RPBE//rev-vdW-DF2 gives H₂_ads → 2 H_ads on Ru(0001) (preadsorbed Cp, 2.5 nm⁻²) (supercell area of 1.59 nm²) (remark: an adsorbed state may be short-lived; the top lies below the separated reactants or products) an activation barrier from the adsorbed reactant of -0.03 eV.

optB88-vdW//rev-vdW-DF2 predicts that conversion of the ring species cyclo[CCCH(O)CHCHCH]* to cyclo[CCCCH(O)CHCH]* with release of H* onto Mo(321) (remark: the same calculation in rev-vdW-DF2 missed its lab check) has an activation barrier from the adsorbed reactant of 1.07 eV.

optB88-vdW//rev-vdW-DF2 predicts that decomposition of adsorbed HCOOH to adsorbed HCO and adsorbed OH on Rh(111) with 6.0 preadsorbed Cl atoms per nm² (supercell area of 1.01 nm²) (remark: the same calculation in rev-vdW-DF2 missed its lab check on clean surfaces' barriers; the barrier may be too high, as the path starts above the reactants' lowest state) has an activation barrier from the adsorbed reactant of 1.10 eV, a reverse activation barrier from the separately adsorbed products of 0.55 eV, an energy of the transition state relative to the gas-phase reactant of 0.32 eV and an energy of the transition state less that on the clean surface, both relative to the gas of 0.59 eV.